Ti₄CN₃ (R-3m, #166) was studied in DFT (r2SCAN), where its crystallographic density D_x equals 5.29 g/cm³, its decomposition energy (negative if stable) equals 11 meV atom⁻¹, its cohesive energy equals 6.81 eV atom⁻¹ and its density of states at the Fermi energy equals 0.35 per eV per atom.
The (001) surface of Sc2S3 (Immm) was studied in DFT (r2SCAN), where its E_surf equals 0.48 J/m^2.
Within r2SCAN+rVV10, a (0001)-oriented surface of Bi₂GaAsTe₆ (R-3, #148) is found to have an E_surf of 0.15 J/m^2.
dinickel trioxide (R-3c, #167) was studied in DFT (r2SCAN), where its magnetic moment per atom equals 0.40 μB per atom.
Within r2SCAN+rVV10, MgIn₂Se₂S₂ (P2/m, #10) is found to have a crystallographic density D_x of 5.08 g/cm³, a decomposition energy (negative if stable) of 83 meV atom⁻¹ and a cohesive energy of 3.58 eV atom⁻¹.
Au₄Sn (R-3m, #166) (start: r²SCAN) was studied in G0W0@r2SCAN, where its hot-electron lifetime at 2 eV (G0W0) equals 16.3 fs, its hot-electron inelastic mean free path at 2 eV calculated with G0W0 equals 16.0 nm, its quasihole lifetime at 2 eV from one-shot GW equals 21.9 fs, its hole λ_inel (2 eV, G₀W₀) equals 20.3 nm and its hot-electron inelastic mean free path at 5 eV calculated with G0W0 equals 3.8 nm.
In₂Ga₂GeSiAs₃P (Cm, #8) (donors: 10, acceptors: 10, bias: 0.3) was studied in Kwant, on bands from HSE06 with spin-orbit coupling, where its tunnelling current at a reverse bias of 0.3 V equals 6.4 log₁₀ of A/cm², its tunneling resistance-area product (RA) at zero bias equals -6.6 log₁₀ of Ω cm² and its forward peak current density of the tunnel junction equals 5.4 log₁₀ of A/cm².
Sc₂Tc₃Ru (P6₃/mmc, #194) was studied in linear response in r2SCAN, where its λ equals 1.13.